FeSi-type RuSi [P2_13], ruthenium-site niobium, 1 in 16 by r2SCAN => ΔE_sub 1.1 eV
CsZn4P3 [P4/mmm], Ge substituting for P (8-fold site), 1 in 12 by AM05 => ΔE_sub 1.0 eV
CaZnSbH [R-3m], Te substituting for Sb, 1 in 8 by r2SCAN+SOC => ΔE_sub 0.2 eV
BaPtGaSn2 [I4mm], barium-site europium, 1 in 5 by PBEsol => ΔE_sub 0.2 eV